the study of adsorption in HSE06+D4 (starting from r2SCAN's structures) predicts that VO (010) [No. 59] has a CO adsorption energy (HSE06+D4) of -1.24 eV, a H2O adsorption energy (HSE06+D4) of -0.70 eV and an E_ads(CO) − E_ads(H2O) (HSE06+D4) of -0.54 eV.
the study of adsorption in HSE06+D4 (starting from r2SCAN's structures) gives Hg4GeS6 (010) [No. 9] a CO adsorption energy (HSE06+D4) of -0.21 eV.
the study of adsorption in HSE06+D4 (starting from r2SCAN+rVV10's structures) predicts that SbAsSe3 (100) [No. 62] (slab: large) has a CO adsorption energy (HSE06+D4) of -0.13 eV.
the study of adsorption in HSE06+D4 (starting from r2SCAN's structures) predicts that InZn2AgTe4 (102) [No. 121] has a CO adsorption energy (HSE06+D4) of -0.33 eV.
the study of adsorption in HSE06+D4 (starting from r2SCAN's structures) gives CaSb10O10S6 (001) [No. 15] a CO adsorption energy (HSE06+D4) of -0.37 eV.
the study of adsorption in HSE06+D4 (starting from r2SCAN+rVV10's structures) gives Mg2BaP2 (10-11) [No. 164] a CO adsorption energy (HSE06+D4) of -0.42 eV.
the study of adsorption in HSE06+D4 (starting from r2SCAN's structures) predicts that PtSc2 (001) [No. 62] has a CO adsorption energy (HSE06+D4) of -3.10 eV.
the study of adsorption in HSE06+D4 (starting from r2SCAN's structures) gives BeMo2B (111) [No. 38] (remark: on one of two sides that nearly tie) a CO adsorption energy (HSE06+D4) of -2.23 eV.
the study of adsorption in HSE06+D4 (starting from r2SCAN's structures) gives ordered AgGa0.5Al0.5O2 (10-10) [No. 164] a CO adsorption energy (HSE06+D4) of -0.49 eV.
the study of adsorption in HSE06+D4 (starting from r2SCAN+rVV10's structures) gives VInCl3 (11-20) [No. 185] (slab: large) a CO adsorption energy (HSE06+D4) of -0.17 eV.
the study of adsorption in HSE06+D4 (starting from r2SCAN's structures) predicts that Li2FeS2O8 (011) [No. 14] has a CO adsorption energy (HSE06+D4) of -0.22 eV.
the study of adsorption in HSE06+D4 (starting from r2SCAN+rVV10's structures) predicts that AlCuTe2 (110) [No. 122] has a CO adsorption energy (HSE06+D4) of -0.65 eV.
the study of adsorption in HSE06+D4 (starting from r2SCAN's structures) predicts that rock-salt MnO (100) [No. 225] has a CO adsorption energy (HSE06+D4) of -0.31 eV, a H2O adsorption energy (HSE06+D4) of -0.54 eV and an E_ads(CO) − E_ads(H2O) (HSE06+D4) of 0.24 eV.
the study of adsorption in HSE06+D4 (starting from r2SCAN+rVV10's structures) gives SbSeI (101) [No. 62] a CO adsorption energy (HSE06+D4) of -0.20 eV.
the study of adsorption in HSE06+D4 (starting from r2SCAN+rVV10's structures) gives Bi2TeBr (0001) [No. 166] (slab: large) a CO adsorption energy (HSE06+D4) of -0.09 eV.
the study of adsorption in HSE06+D4 (starting from r2SCAN+rVV10's structures) gives AlSb2Te2Br4 (101) [No. 2] a CO adsorption energy (HSE06+D4) of -0.28 eV.